Calculations on Ti2Ni2Cu2Al9 (space group P3m1) (+1.12% shear strain between [0001] and [11-20]) with PBEsol yield a density of electronic states g(E) within roughly 0.4 eV on either side of the Fermi level of 0.471 states/eV per atom, an elastic strain energy of 0.388 meV per atom and a shearing stress (τ) of 0.730 GPa.